hafnium niobium carbide (HfNb2C3) (Immm, No. 71) by DFT-r2SCAN -> Bader volume averaged over Hf sites 10.6 Å³, Bader volume averaged over Nb sites 11.1 Å³, Bader volume averaged over C sites 12.3 Å³
SnP4 (P21/c) by DFT-HSE06 -> computed energy gap 0.00 eV
Hf3Zr3MnSn2 intermetallic (P-62m, No. 189) by DFT-r2SCAN -> site-resolved magnetic moment (Hf) -0.04 Bohr magnetons, site-resolved magnetic moment (Zr) 0.04 Bohr magnetons, site-resolved magnetic moment (Mn) 2.77 Bohr magnetons
potassium gold iodide (K2AuI) (P2_1/m, No. 11) by r2SCAN+rVV10 -> Bader volume averaged over K sites 22.7 Å³, Bader volume averaged over Au sites 42.8 Å³, Bader volume averaged over I sites 57.4 Å³
rubidium yttrium fluoride (Rb3YF6) (Fm-3m, No. 225) by DFT-r2SCAN -> average partial charge on rubidium by Bader partitioning 0.92 e, average partial charge on yttrium by Bader partitioning 2.35 e, average partial charge on fluorine by Bader partitioning -0.85 e
gold indium tin antimonide (Au4In2SnSb) (Fmmm, No. 69) by DFT-r2SCAN -> Sb 5p electron count per atom (filled states) 3.3, DOS-weighted average of E − EF over occupied Sb 5p states -3.44 eV
calcium tungsten oxide (CaW2O6) (P1, No. 1) by r2SCAN+U -> bulk modulus B0 163 GPa
AsN2Ti4 (Cmcm, No. 63) by DFT-r2SCAN -> small-sphere absorption in water over the 400–700 nm range 18 μm²/μm³, small-sphere absorption in water over the 700–1350 nm range 4.6 μm²/μm³